HSE06 gives interstitial W in monoclinic HfO2 [P21/c, no. 14] (charge +1, spin 1/2, about C1 symmetry, nucleus: Hf with 7 O at 2.07 to 2.31 Å and 1 W at 2.59 Å, 2.59 Å from the atom with the most spin) (remark: hardly checked against measurements for such a metal; the isotropic part lacks core polarization) a smallest-magnitude principal value of the ¹⁷⁷Hf hyperfine tensor of 2.32 MHz, a ¹⁷⁷Hf principal hyperfine coupling constant (middle by magnitude) of 2.77 MHz and a ¹⁷⁷Hf principal hyperfine coupling constant (largest in magnitude) of 6.19 MHz.